Computed values

According to r2SCAN, B-doped diamond (C) with a dopant concentration of 10^19.4 cm⁻³, annealed at 600 °C after growth at 1700 °C and a hydrogen pressure of 10^−1 bar (remark: hydrogen from H2 or its compound with the anion, whichever gives it the lower chemical potential) has a log10 of the holes per cm³ of 18.35, a log10 of the solubility per cm³ of 20.28 and a supersaturation of -0.762 eV.
At the DD-RSH-CAM with spin-orbit coupling level, KSnCl3 (P212121) shows a calculated band gap of 5.25 eV.
At the r2SCAN meta-GGA level, Ni21Sn2P6 (Fm-3m) shows a density of 8.25 g/cm³, an energy above competing phases of 6 meV/atom, a cohesive energy of 4.70 eV/atom and a states at Fermi level of 0.23 per eV per atom. Experiment gives it a density of 7.996 g/cm³ (C6Cr23 type, single crystal, X-ray density).
According to r2SCAN meta-GGA, Cd3Sc2O6 (C2/m) has a density of 6.03 g/cm³, an energy above competing phases of 95 meV/atom and a cohesive energy of 4.92 eV/atom.